Computed values

Formula & Space group & Case & Theory & Result \\
\hline
Zr4PdAu & I422, #97 & on the lattice of Zr4PdCu & DFT (PBEsol) & D(E) averaged from about 0.2 eV below to about 0.2 eV above E_F 0.981 states/eV per atom \\
Ga3In2N4Sb & Imm2, #44 & - & DFT (r2SCAN) & D(E) averaged from about 0.2 eV below to about 0.2 eV above E_F 0.109 states/eV per atom \\
Ca2Co3Au & R-3m, #166 & - & DFT (r2SCAN) & D(E) averaged from about 0.2 eV below to about 0.2 eV above E_F 0.600 states/eV per atom; spin polarization near E_F -59.40 %; maximum local spin moment 1.680 μB \\
NaErSe2 & R-3m, #166 & - & PBEsol+SOC & D(E) averaged from about 0.2 eV below to about 0.2 eV above E_F 1.336 states/eV per atom; maximum local spin moment 2.548 μB; maximum magnitude of the site-projected orbital moment 3.937 μB \\